{"formula": "Hf2ZrNi", "sg": "P4/mmm, no. 123", "xc": "PBEsol", "remark": "without LO-TO splitting", "top zone-centre optical mode [cm-1]": 192}
{"formula": "InAlO3", "sg": "R-3, no. 148", "xc": "PET-OMAD-S (machine-learned potential)", "remark": "without LO-TO splitting", "top zone-centre optical mode [cm-1]": 662}
{"formula": "Co2Al2Si", "sg": "P-3m1, no. 164", "case": "+1% uniaxial strain along [0001]", "xc": "r2SCAN", "remark": "without LO-TO splitting", "top zone-centre optical mode [cm-1]": 389}
{"formula": "CsRbTe2", "sg": "Pmc21, no. 26", "case": "+2% biaxial strain in the (001) plane, other dimensions held", "xc": "PBEsol", "remark": "without LO-TO splitting", "top zone-centre optical mode [cm-1]": 157}